Simulation summary

rearranged RuOBr4⁺ → RuBr4 + O⁺ (gas phase) by ωB97M-V//ωB97X-D3(BJ) (remark: not checked against measurements) -> dissociation energy at 0 K 7.54 eV
removal of one neutral chlorine atom from WCl5(AsH3)⁺ in vacuum to leave WCl4(AsH3)⁺ by ωB97M-V//ωB97X-D3(BJ) (remark: not checked against measurements; far from the other functionals) -> dissociation energy at 0 K 2.07 eV
fragmentation pathway [MoO2Cl2(OH2)]⁺ → MoO2Cl(OH2) + [Cl]⁺ (gas phase) by ωB97M-V//ωB97X-D3(BJ) (remark: not checked against measurements) -> dissociation energy at 0 K 5.99 eV
the gas-phase dissociation BMe(OEt)⁺ → B(OEt) + CH3⁺ by ωB97M-V//ωB97X-D3(BJ) (remark: not checked against measurements) -> dissociation energy at 0 K 6.59 eV
gas-phase dissociation Cu(hfac)(vtms)⁺ → Cu(vtms)⁺ (rearranged) + hfac, hfac: hexafluoroacetylacetonato, vtms: vinyltrimethylsilane by ωB97M-V//ωB97X-D3(BJ) (remark: not checked against measurements; the double hybrid and the other functionals disagree) -> dissociation energy at 0 K 2.22 eV
GaCl2I⁻(g) → GaCl2⁻(g) + I(g) by ωB97M-V//ωB97X-D3(BJ) (remark: not checked against measurements) -> dissociation energy at 0 K 1.71 eV
gas-phase dissociation GeF4(PH3)⁻ (in loosely held pieces) → GeF3(PH3)⁻ (as loosely held pieces) + F by ωB97M-V//ωB97X-D3(BJ) (remark: not checked against measurements) -> dissociation energy at 0 K 2.85 eV
the gas-phase dissociation CF⁺ → C⁺ + F by ωB97M-V//ωB97X-D3(BJ) (remark: not checked against measurements) -> dissociation energy at 0 K 7.95 eV
elimination of neutral H2O from gaseous Co(CO)2(NO)(OH2)⁻ (a loosely bound anionic complex) to form Co(CO)2(NO)⁻ by ωB97M-V//ωB97X-D3(BJ) (remark: not checked against measurements; spin-contaminated) -> dissociation energy at 0 K 0.36 eV
removal of one neutral bromine atom from ReO3Br⁺ in vacuum to leave ReO3⁺ by ωB97M-V//ωB97X-D3(BJ) (remark: not checked against measurements) -> dissociation energy at 0 K 2.33 eV
dissociation of TaF(NH2)⁺ into TaF and NH2⁺ in the gas phase by ωB97M-V//ωB97X-D3(BJ) (remark: not checked against measurements; a ground state's spin is unsure) -> dissociation energy at 0 K 8.27 eV
gas-phase dissociation Co(CO)2(NO)(NCMe)⁺ → Co(CO)(NO)(NCMe)⁺ + CO, NCMe: acetonitrile by ωB97M-V//ωB97X-D3(BJ) (remark: not checked against measurements; far from the other functionals; spin-contaminated) -> dissociation energy at 0 K 0.83 eV
removal of one neutral chlorine atom from WF2Cl4⁺ in vacuum to leave WF2Cl3⁺ by ωB97M-V//ωB97X-D3(BJ) (remark: not checked against measurements) -> dissociation energy at 0 K 0.57 eV
gas-phase dissociation CF3CH2OH⁺ → CF3CH2⁺ (rearranged) + OH, parent molecule: 2,2,2-trifluoroethanol by ωB97M-V//ωB97X-D3(BJ) (remark: not checked against measurements) -> dissociation energy at 0 K 1.95 eV
gas-phase dissociation SeCl(NMe2)⁻ (in loosely held pieces) → SeCl⁻ + NMe2 by ωB97M-V//ωB97X-D3(BJ) (remark: not checked against measurements) -> dissociation energy at 0 K 1.53 eV
gas-phase dissociation BH2(NHtBu)⁺ → BH(NHtBu)⁺ + H by ωB97M-V//ωB97X-D3(BJ) (remark: not checked against measurements) -> dissociation energy at 0 K 1.32 eV
the gas-phase dissociation InHMeCl⁺ → InHCl + CH3⁺ by ωB97M-V//ωB97X-D3(BJ) (remark: not checked against measurements) -> dissociation energy at 0 K 3.16 eV
rearranged TaH2F3⁺ → TaHF3 + H⁺ (gas phase) by ωB97M-V//ωB97X-D3(BJ) (remark: not checked against measurements) -> dissociation energy at 0 K 7.23 eV
gas-phase dissociation GeCl2(SMe2)⁺ → GeCl(SMe2) + Cl⁺ by ωB97M-V//ωB97X-D3(BJ) (remark: not checked against measurements) -> dissociation energy at 0 K 8.64 eV
removal of one neutral fluorine atom from BF2(NH2)⁺ in vacuum to leave BF(NH2)⁺ by ωB97M-V//ωB97X-D3(BJ) (remark: not checked against measurements) -> dissociation energy at 0 K 3.45 eV
the gas-phase dissociation MoF⁻ → Mo + F⁻ by ωB97M-V//ωB97X-D3(BJ) (remark: not checked against measurements; a ground state's spin is unsure) -> dissociation energy at 0 K 2.40 eV
the gas-phase dissociation OsO2Cl⁻ → OsOCl + O⁻ by ωB97M-V//ωB97X-D3(BJ) (remark: not checked against measurements; includes a large, rough spin-orbit shift) -> dissociation energy at 0 K 7.15 eV
Br⁻ + RuClBr dissociation channel of isolated RuClBr2⁻ by ωB97M-V//ωB97X-D3(BJ) (remark: not checked against measurements) -> dissociation energy at 0 K 2.43 eV
removal of one neutral iodine atom from CoI(CO)⁺ in vacuum to leave Co(CO)⁺ by ωB97M-V//ωB97X-D3(BJ) (remark: not checked against measurements; a ground state's spin is unsure) -> dissociation energy at 0 K 1.63 eV
the gas-phase dissociation MoCl(NH2)⁺ → Mo(NH2)⁺ + Cl by ωB97M-V//ωB97X-D3(BJ) (remark: not checked against measurements) -> dissociation energy at 0 K 3.53 eV
gas-phase dissociation Ni(dmap)⁺ → Ni⁺ + dmap, dmap: 1-dimethylamino-2-propoxo by ωB97M-V//ωB97X-D3(BJ) (remark: not checked against measurements; the double hybrid and the other functionals disagree) -> dissociation energy at 0 K 4.82 eV
the gas-phase dissociation SnEtCl⁺ → SnEt⁺ + Cl by ωB97M-V//ωB97X-D3(BJ) (remark: not checked against measurements) -> dissociation energy at 0 K 2.54 eV
gas-phase dissociation MnCp(OH)⁺ → MnCp⁺ + OH by ωB97M-V//ωB97X-D3(BJ) (remark: not checked against measurements) -> dissociation energy at 0 K 3.10 eV
gas-phase dissociation ZrCl2(OEt)⁺ → ZrCl2⁺ + OEt by ωB97M-V//ωB97X-D3(BJ) (remark: not checked against measurements; a structure keeps a stray imaginary mode) -> dissociation energy at 0 K 5.35 eV
I⁻ + SiF2 dissociation channel of isolated SiF2I⁻ by ωB97M-V//ωB97X-D3(BJ) (remark: not checked against measurements) -> dissociation energy at 0 K 1.00 eV
gas-phase dissociation ZrCl4(thf)⁺ → ZrCl4⁺ + THF, thf: tetrahydrofuran by ωB97M-V//ωB97X-D3(BJ) (remark: not checked against measurements) -> dissociation energy at 0 K 2.62 eV
the gas-phase dissociation WO2(OH)2⁻ → WO2(OH) + OH⁻ by ωB97M-V//ωB97X-D3(BJ) (remark: not checked against measurements) -> dissociation energy at 0 K 4.50 eV